First-principles data

| formula | system | theory | remark | Bader charge of the H atom [e] |
|---|---|---|---|---|
| H interstitial in an amorphous Al2O3 stack sandwiched between TiN(001) electrodes, with 5.2 more O atoms per nm² | interface 1, 3.2 Å on the electrode side, density per area 8.6×10¹³ cm⁻² | HSE06 hybrid DFT | one site in one model | -0.39 |